compound  space group  method  result
AuRhCl4  #15  r2SCAN+rVV10  hole mass (at 4° from [10−1]) 2.8 m_e; hole mass (at 2° from [101]) 9.2 m_e; hole mass (along b) 31 m_e
CsGdMnSe3  #63  r2SCAN+rVV10  hole mass (along b) 3.1 m_e; hole mass (along a) 4.1 m_e; hole mass (along c) 4.6 m_e